Calculated properties

formula  system  functional  thermoelectric power (TEP) at 300 K with doping of 1e+18 per cubic centimetre [μV K⁻¹]  thermoelectric power (TEP) at 300 K with doping of 1e+19 per cubic centimetre [μV K⁻¹]  thermoelectric power (TEP) at 300 K with doping of 1e+20 per cubic centimetre [μV K⁻¹]  thermoelectric power (TEP) at 300 K with doping of 1e+21 per cubic centimetre [μV K⁻¹]
alphaII-vanadyl phosphate  holes  HSE06 + SOC  607  410  218  73